Simulation summary

Within HSE06, near-interface N vacancy in SiO2/GaN(1-100) (1.7 Å into the GaN from interface 1, site bonded to 4 Ga) (remark: one site in one model; a metastable level; includes a wider rearrangement of the stack; this method missed its lab check) is found to have a 0/-1 CTL relative to the GaN VBM of 2.98 eV, an EC − Et (0/-1, GaN) of 0.23 eV, an Et − Ev (0/-1), a-SiO2 of 3.88 eV and an E_CBM(a-SiO2) − ε(0/-1) of 3.60 eV.